Computed values

MoPtS₄ [P-6m2], uniaxial [11-20] strain of -0.8% by DFT-PBE -> density of states within about 0.2 eV of the Fermi level 0.547 states/eV per atom
VNb₂CN₂ [C2] by rSCAN -> density of states within about 0.2 eV of the Fermi level 0.507 states/eV per atom
alpha-tantalum hemicarbide, +2% biaxial strain parallel to (0001), zero out-of-plane strain by WC -> density of states within about 0.2 eV of the Fermi level 0.250 states/eV per atom, mean Fermi velocity 3.967 10⁵ m/s
Cd₃SeTe₂ [P-3m1] by DFT-PBEsol (remark: doubtful) -> density of states within about 0.2 eV of the Fermi level 0.352 states/eV per atom
tantalum phosphide [P-6m2] by r²SCAN+rVV10 -> density of states within about 0.2 eV of the Fermi level 0.141 states/eV per atom
V2O5 [I4/mmm], on the lattice of Ta2O5 by RPBE -> density of states within about 0.2 eV of the Fermi level 0.405 states/eV per atom
Ir₂CoAl [P3m1] by DFT-PBE -> density of states within about 0.2 eV of the Fermi level 1.111 states/eV per atom, mean Fermi velocity 2.709 10⁵ m/s, spin polarisation near the Fermi level -7.64 %, largest spin moment on one atom 1.079 μB
platinum silicide [P2₁3] by DFT-PBEsol -> density of states within about 0.2 eV of the Fermi level 0.217 states/eV per atom
NbMoIr₆ [P-6m2], 2.5 GPa by DFT-PBEsol -> density of states within about 0.2 eV of the Fermi level 0.456 states/eV per atom
La₂Au₄AgPb [R-3m], (10-10) biaxial strain, ε = -1% by DFT-PBE -> density of states within about 0.2 eV of the Fermi level 0.401 states/eV per atom, energy relative to the unstrained cell 0.868 meV/atom, mean in-plane stress, positive in tension -0.685 GPa
B2 RuZr by DFT-PBEsol -> density of states within about 0.2 eV of the Fermi level 0.302 states/eV per atom, mean Fermi velocity 6.309 10⁵ m/s
Ga2PSb [P3m1] by WC -> density of states within about 0.2 eV of the Fermi level 0.054 states/eV per atom